Calculated properties

According to r2SCAN, Ti at the Σ5 (001) twist grain boundary in fcc Ir (substituting on the most compressed Ir site, one solute atom per 0.74 nm²) (remark: this method missed its lab check) has a segregation energy relative to a substitutional site in bulk Ir (negative = favorable segregation) of 0.08 eV.